{"compound": "m-HfO2", "system": "carbon-magnesium pair (C_O–Mg_Hf), charge 0, spin 1, on the O site with 3 Hf at a mean 2.08 Å, about C1 symmetry, nucleus: Hf with 6 O at 2.09 to 2.18 Å and 1 C at 2.34 Å, 2.34 Å from the atom with the most spin", "method": "r2SCAN on HSE06 geometries", "remark": "the ground state is unsure; the isotropic part lacks core polarization", "isotropic ¹⁷⁷Hf hyperfine coupling a [MHz]": 46.3, "axial ¹⁷⁷Hf hyperfine coupling b (A∥ = a + 2b) [MHz]": 4.66}